LuSc2N3 (C2/m), Ba substituting for Lu, 1 in 5 | DFT (PBE) (remark: doubtful: the moment doesn't fit the electron count, so bands are partly filled on this k-mesh) | net μ_spin per cell: 0.778 μ_B | highest spin moment of any atom: 0.174 μ_B
hexagonal Co6 Si6 Ti1 (P6/mmm) | DFT-LDA (remark: doubtful: it includes the strain energy of another functional's geometry) | ΔH_f: -0.70 eV/atom